According to DFT (PBEsol), RbKHgO2 in Cmcm, #63 has an avg. distance from Rb to its 5 NNs of 2.844 angstrom.